Computed values

tetragonal SnHfO$_4$ in I4$_1$md, (110) face, 4.8 Å film | PBE0@PBE | ionization potential (IP) 9.40 eV
orthorhombic GaAl$_2$P$_3$ in Imm2, (010) face, 5.8 Å film | r²SCAN | ionization potential (IP) 5.77 eV
rutile MgF$_2$ in P4$_2$/mnm, (100) face, 9.4 Å film | PBEsol+D3 | ionization potential (IP) 9.23 eV
delafossite LaCuO$_2$ in R$\bar{3}$m, (11$\bar{2}$0) face, 7.7 Å film | PBE | ionization potential (IP) 3.67 eV
gamma-InSe in R3m, sheet, 3 layers | LDA | ionization potential (IP) 5.53 eV
low quartz (SiO$_2$), (0001) face, 7.3 Å film | PBEsol | ionization potential (IP) 8.50 eV [experiment: SiO2 (amorphous): ionisation energy = 9.4 eV]
orthorhombic ordered W$_{0.5}$Mo$_{0.5}$S$_2$ in Pmmn, nanosheet, 2 layers | LDA | ionization potential (IP) 5.59 eV
ZnSiN2 in R3m, (11-20) surface, 6.2 Å film | PBE0@PBE | ionization potential (IP) 7.03 eV
InGaSSe, neutral Ga monovacancy (VGa) in a sheet, 36-atom cell | HSEsol (remark: doubtful) | ionization potential (IP) 6.12 eV
trigonal ordered Ga$_{0.5}$Al$_{0.5}$N in P3m1, (11$\bar{2}$0) face, 9.5 Å film | PBE | ionization potential (IP) 5.80 eV
InGaSe2 in Pmn21, sheet, 2 layers | HSE06@PBE | ionization potential (IP) 5.95 eV
trigonal PtS$_2$ in P$\bar{3}$m1, nanosheet, 1 layer | HSE06 | ionization potential (IP) 7.10 eV
monoclinic ordered Ge$_{0.4}$Si$_{0.6}$ in C2/m, (100) face, 9.8 Å film, hydrogen-capped | HSE06 | ionization potential (IP) 4.92 eV
monoclinic HfO$_2$, (001) face, 10.3 Å film | PBEsol | ionization potential (IP) 7.11 eV
tetragonal AlSc$_2$N$_3$ in I4/mmm, (001) face, 13.1 Å film | r²SCAN | ionization potential (IP) 3.12 eV
orthorhombic GaAl$_2$P$_2$As in Imm2, (010) face, 5.9 Å film | PBE+D3(BJ) | ionization potential (IP) 5.17 eV